The band of the O-H stretch of OH bonded to Si (2 modes per cell) at the reacting site after the step O-Hf(C5H5)2Cl* + H2O → O-Hf(C5H5)2(OH)* + HCl (earlier: HfCp2Cl2 binds at O-H and loses Cl as HCl) on α-cristobalite SiO2(101) with 4.9 single silanols per nm² (1.6 nm² cell) was studied in DFT (PBEsol) (remark: not checked against measurements; another conformer than in r2SCAN+rVV10; the product may have lower forms; rough, from few k-points), where its infrared intensity per cell, sum of the two in-plane polarizations equals 120 km/mol.